We ran r2SCAN+rVV10 on the NiTaCs2S4 (2 0 -3) surface in C2/c, no. 15 and found that its surface energy per unit area is 0.3 J/m^2. We ran r2SCAN+rVV10 on double perovskite NbTmBa2O6 and found that its formation enthalpy is -3.5 eV per atom. We ran r2SCAN+rVV10 on the MoGd2O6 (2 2 1) surface in C2/c, no. 15 and found that its surface energy per unit area is 1.1 J/m^2. We ran the study of a defect in HSE06 (with r2SCAN's lattice and size correction) on Ti on Mg's site in wolframite-type MgMoO4 in P2/c and found that its donor level below the CBM (HSE06) is 0.48 eV and its ionisation energy of the defect's deepest level with respect to the nearer band edge (HSE06) is 1.13 eV. We ran r2SCAN on SrSiTeO6 in P312, no. 149 and found that its formation enthalpy is -2.3 eV per atom. We ran r2SCAN on GaScN2 in P3m1, no. 156 and found that its ΔE for the lowest-energy site swap of two unlike atoms is 0.90 eV. We ran r2SCAN+rVV10 on a neutral Ag vacancy in Ag3Hg2In3Te8 in P-4 (Ag-rich) and found that its defect formation enthalpy ΔH_f is 0.4 eV. When Zr7GeV16O56 in R-3, no. 148 is calculated with r2SCAN, the average volume per atom is 17 Å^3/atom. When lithium niobite (NbLiO2) is calculated with HSE06, the calculated smallest valence-to-conduction band separation at the same k-point is 2.40 eV and the calculated energy gap including spin-orbit interaction is 2.34 eV. We ran r2SCAN+rVV10 on CuIn24As7Te24 in P1 and found that its D_calc is 5.70 g/cm^3, its decomposition energy ΔE_d (compound minus competing phases) is 52 meV per atom and its E_coh is 3.02 eV per atom. We ran r2SCAN on the Cd3K2GeP4 (01-11) surface in P-3m1, no. 164 and found that its surface energy per unit area is 0.4 J/m^2. When the Ti8C3N2 (2 2 1) surface in C2/m, no. 12 is calculated with r2SCAN (remark: on (221), next to Ti), the r2SCAN dissociative adsorption energy of H2 (adjacent fragments) is -2.04 eV. When Cs2Mg2W3O12 in P213 is calculated with HSE06, the formation enthalpy is -2.4 eV per atom. We ran r2SCAN on the ScNd2Si2 (2 1 0) surface in P4/mbm, no. 127 and found that its surface energy per unit area is 1.3 J/m^2. We ran HSE06 on Zn7IrO16 in P1, no. 1 and found that its calculated band-gap energy is 1.5 eV. When ZnW31 in Fm-3m, no. 225 is calculated with r2SCAN, the calculated band-gap energy is 0.0 eV. When Zr15N16 in P-1, no. 2 is calculated with PBEsol, the formation enthalpy is -1.9 eV per atom. When GaBi3S6 in Cmc21, no. 36 is calculated with HSE06, the calculated band-gap energy is 2.1 eV. We ran r2SCAN on the Al2LaSi2 (10-13) surface in P-3m1, no. 164 and found that its surface energy per unit area is 0.9 J/m^2. When the (0001) surface of Mg3In in R-3m is calculated with r2SCAN, the r2SCAN molecular adsorption energy of H2O is -0.49 eV. We ran a search for surface states (r2SCAN) on Zn2PN3 in Cmc21, no. 36 and found that its calculated in-gap extent of unoccupied surface states below the bulk CBM is 0.15 eV, its calculated intrusion of filled surface bands into the bulk gap is 0.04 eV and its calculated energy range of the band gap covered by surface states is 0.19 eV. When the Zr3SrN4 (1 0 0) surface in I4/mmm, no. 139 is calculated with RPBE (remark: on (100), C next to Zr, H to N, Sr and Zr), the dissociative adsorption barrier of gas-phase CH4 (RPBE) is 1.074 eV and the CH4 dissociation TS energy (RPBE) is 1.07 eV. We ran r2SCAN on AlCdAsSe in Pca21, no. 29 and found that its shear modulus is 27 GPa and its elastic modulus is 70 GPa. We ran HSE06 on ε-V4Ag2O11 and found that its calculated smallest valence-to-conduction band separation at the same k-point is 2.50 eV, its D_calc is 4.74 g/cm^3 and its decomposition energy ΔE_d (compound minus competing phases) is 25 meV per atom.